First-principles data

Formula, Space group, Theory, Bulk modulus B_0 [GPa]
double perovskite Ca2FeOsO6, -, r²SCAN, 178
SrSCl, "Cmce, #64", r²SCAN+rVV10, 45
Cr8Ru, "R-3, #148", r²SCAN, 128
Ni5GeO4(BO3)2, Pnma, r²SCAN+U, 193
CuNbO3F, "P-1, #2", r²SCAN+U+rVV10, 101
YRu2O6, "P-31m, #162", r²SCAN, 166
CuMg30MnO32, "P4/mmm, #123", r²SCAN+U, 167
Ti3GaN, "Cmcm, #63", r²SCAN, 167
Y3Cu2, "P4/mbm, #127", r²SCAN+rVV10, 65
MgCdSeS, "Pca2_1, #29", r²SCAN, 55
gallium(III) telluride (Ga2Te3), "Cc, #9", r²SCAN+rVV10, 31
Bi2ZnO4, "C2/m, #12", r²SCAN+rVV10, 71
Mg2Si2AsP3, "C2, #5", r²SCAN, 75
GeTe2, P21/c, r²SCAN+rVV10, 12
MgNi4Pt, F-43m, r²SCAN, 180
Sr5Ge2Bi, "I4/mcm, #140", r²SCAN, 33